DFT results

Calculations on the (100) surface plane of Ca₆AuAg (space group I4/mmm) (d_slab = 10.4 Å) with optB88-vdW yield a near-Fermi-level density of states (DOS, window half-width ≈ 0.2 eV) of 0.877 states/eV per atom. With DFT-r2SCAN, we obtain for the (110) surface plane of Hf₂ZrCoCu₂Al₃ (space group Amm2) (d_slab = 7.5 Å) a near-Fermi-level density of states (DOS, window half-width ≈ 0.2 eV) of 0.834 states/eV per atom. With DFT-PBEsol, we obtain for LaCu₂P₂ (space group P4/nmm) a near-Fermi-level density of states (DOS, window half-width ≈ 0.2 eV) of 0.203 states/eV per atom, a Hill-averaged shear modulus GH of 53.03 GPa, an E_Hill of 138.5 GPa, an elastic stiffness coefficient c11 of 177.3 GPa, an elastic stiffness coefficient c12 of 80.57 GPa and an elastic stiffness coefficient c13 of 93.49 GPa. With HSE12s, we obtain for Sc₃Te₂S₂ (space group C2/m) a near-Fermi-level density of states (DOS, window half-width ≈ 0.2 eV) of 0.253 states/eV per atom. With DFT-HSE06, we obtain for the (001) surface plane of YNiIn₂ (space group Cmcm) (d_slab = 3.6 Å) a near-Fermi-level density of states (DOS, window half-width ≈ 0.2 eV) of 0.831 states/eV per atom. Calculations on the (100) surface plane of ZrNi₅B₂ (space group Immm) (d_slab = 8.4 Å) with DFT-PBEsol yield a near-Fermi-level density of states (DOS, window half-width ≈ 0.2 eV) of 0.528 states/eV per atom. With r2SCAN+rVV10+SOC, we obtain for the (101) surface plane of Ta₈Mo (space group I4/mmm) (d_slab = 12.3 Å) (remark: doubtful) a near-Fermi-level density of states (DOS, window half-width ≈ 0.2 eV) of 1.022 states/eV per atom. With HSE12s, we obtain for the (101) surface plane of CaFe₂Si₂ (space group I4/mmm) (d_slab = 3.6 Å) a near-Fermi-level density of states (DOS, window half-width ≈ 0.2 eV) of 0.280 states/eV per atom and a max. atomic spin moment ms of 2.887 μB. Calculations on the (112̄0) surface plane of Nb₂WMoC₄ (space group P3m1) (d_slab = 5.9 Å) with DFT-HSE06 yield a near-Fermi-level density of states (DOS, window half-width ≈ 0.2 eV) of 0.412 states/eV per atom. With vdW-DF-cx, we obtain for the (110) surface plane of full-Heusler ScAu₂Al (d_slab = 9.2 Å) a near-Fermi-level density of states (DOS, window half-width ≈ 0.2 eV) of 0.504 states/eV per atom. Calculations on a film with its surfaces parallel to the (110) planes of Zr₂NbAg (~7 Å thick, outermost Ag replaced by Cd) with DFT-PBEsol yield a near-Fermi-level density of states (DOS, window half-width ≈ 0.2 eV) of 1.250 states/eV per atom. With mBEEF, we obtain for the (100) surface plane of TaSiP (space group P4/nmm) (d_slab = 8.5 Å) a near-Fermi-level density of states (DOS, window half-width ≈ 0.2 eV) of 0.386 states/eV per atom.